Calculated properties

1. LiAgBiNbO6 in R3: GGA-PBEsol (remark: doubtful: the cell and its end members may not have kept one structure) energy relative to the composition-weighted average of Li2BiNbO6 and Ag2BiNbO6 in their R3 forms 16.45 meV per atom